Computed values

crystal; case; functional; shortest adsorbate–surface C–La distance [Å]; largest adsorption-induced change in C-C bond length [Å]; largest change in carbon-hydrogen bond length on adsorption [Å]
C2H4 adsorbed on bare hexagonal La2O3(0001); coverage 0.83 per nm², intact; r²SCAN+rVV10; 3.23; 0.004; 0.002